Computed values

formula  symmetry  case  theory  remark  work function [eV]
Rb₂TcCl₂I₄(110) surface  C2/m  slab thickness = 18.3 Å  r2SCAN+SOC  -  5.36
TaW3N4  P-6m2  (11-20) surface, 7.2 Å film  DFT-LDA  -  4.43
Hf₃ZrBi₂P₂(11-20) surface  P3m1  slab thickness = 9.5 Å  HSEsol  -  4.22
Ag₂ClF₂(001) surface  Fddd  slab thickness = 9.5 Å  optB88-vdW  -  6.86
Sc4RhInGa2  R-3m  (10-10) surface, 4.1 Å film  DFT (PBEsol)  -  3.52
In₂AlPAs₂(10-10) surface  P-3m1  slab thickness = 13.4 Å  HSE06 hybrid DFT  -  4.58
MoNi₃(10-10) surface  P6₃/mmc  slab thickness = 4.3 Å  r2SCAN meta-GGA  -  4.82
ordered AlAs₀.₅Sb₀.₅(010) surface  R-3m  slab thickness = 9.5 Å  r2SCAN meta-GGA  -  4.40
BaLaNi2As2  P-3m1  (11-20) surface, 4.1 Å film  vdW-DF-C09  doubtful  3.15
Ni₂GaP(001) surface  P2₁/c  slab thickness = 7.8 Å  BEEF-vdW  -  4.84
ZrV₂Ga₄(101) surface  I4/mmm  slab thickness = 8.0 Å  DFT (PBEsol)  -  4.63
Fe2Ir5Ni2  -  (001) film, about 11 Å thick (on the ordered crystal's own axes), with Ru for the outermost Fe  r2SCAN meta-GGA  doubtful  5.26
RhCo₄Al₅(101) surface  P4/mmm  slab thickness = 11.2 Å  HSE06 hybrid DFT  doubtful  4.11
Mo₂AsS₂(010) surface  P2₁/m  slab thickness = 4.7 Å  DFT (PBEsol)  doubtful  4.47
SrIrNiSb₂  -  (100) film, thickness t ≈ 11 Å (ordered-cell indices), Co substitution at the outermost Ir sites  DFT (PBEsol)  -  3.87
Ta₄SnC₂As(11-20) surface  P-6m2  slab thickness = 8.1 Å  r2SCAN meta-GGA  -  4.22
BaIrGa₂(11-20) surface  R-3m  slab thickness = 8.6 Å  HSE06 hybrid DFT  -  3.21
Ti₄Al₅(110) surface  I4/mmm  slab thickness = 18.3 Å  HSE06 hybrid DFT  -  4.49
NiBiTe(11-20) surface  P3m1  slab thickness = 12.0 Å  r2SCAN meta-GGA  -  4.64
Mg3PdIn  -  (001) film, about 9 Å thick (on the ordered crystal's own axes), with Sn for the outermost In  TM  doubtful  4.06
ScNiSi3  Cmmm  (100) surface, 5.7 Å film  HSE06 hybrid DFT  -  4.67
Sr₃Au₂Ge₂(001) surface  C2/m  slab thickness = 14.5 Å  DFT (PBEsol)  -  3.01
ThOsSi₃(100) surface  I4mm  slab thickness = 12.6 Å  r2SCAN meta-GGA  -  4.17
LaAuAs  -  (11-20) film, thickness t ≈ 9 Å (ordered-cell indices), Cu substitution at the outermost Au sites  HISS  doubtful: this k-mesh is coarse for a metal  3.24